DFT results

DFT-HSE06 run on beta-silicon carbide, Be substitutional on Si (BeSi), 3C polytype, charge 0, spin 1, about C2v symmetry, nucleus: Be with 2 C at 1.78 to 1.79 Å, part of the defect, 2.11 Å from the atom with the most spin finished: ⁹Be hyperfine tensor principal value of least absolute size = 4.00 MHz, principal hyperfine value of Be-9, middle in magnitude = 4.23 MHz, ⁹Be hyperfine tensor principal value of greatest absolute size = 6.72 MHz
HSE06 ΔSCF on r2SCAN+rVV10 geometries run on clean anatase-TiO2(101) slab, O atom (bonded to C; one of 4 alike) of intact adsorbed Mo(CO)6, adsorbate coverage of 0.86 per nm² (remark: its lab check passed, but had no case like this) finished: binding energy Eb of the oxygen 1s level with respect to the vacuum level of the surface without adsorbates (calibrated to one measured line) = 539.57 eV, ΔBE(O 1s) vs. the substrate peak = 3.93 eV
DFT-PBEsol run on cadmium telluride (F-43m), under (111)[-1-12] shear, all other stress components relaxed finished: true stress in shear at 1.4% strain = 0.15 GPa, true stress in shear at 3.5% strain = 0.39 GPa, true stress in shear at 7% strain = 0.82 GPa, true stress in shear at 10.5% strain = 1.28 GPa, true stress in shear at 14% strain = 1.77 GPa, true stress in shear at 17.5% strain = 2.27 GPa
r2SCAN ΔSCF on r2SCAN+rVV10 geometries run on adsorbate-free β-Si3N4(0001), N atom (bonded to 2 C and Ta, and to Si of the surface; N-C 1.49 to 1.50 Å, N-Ta 2.25 Å, N-surface Si 1.87 Å) of intact adsorbed Ta(NMe2)5, adsorbate coverage of 0.67 per nm² (remark: its lab check passed, but had no case like this; the surface is metastable, as it has a lower form; at best metastable, as a reacted form is lower) finished: binding energy Eb of the nitrogen 1s level with respect to the vacuum level of the surface without adsorbates (calibrated to one measured line) = 405.38 eV, ΔBE(N 1s) vs. the substrate peak = 2.74 eV, N 1s XPS shift due to initial-state effects, measured from the substrate's own peak = 2.70 eV, final-state contribution to the N 1s core-level shift relative to the substrate peak = 0.04 eV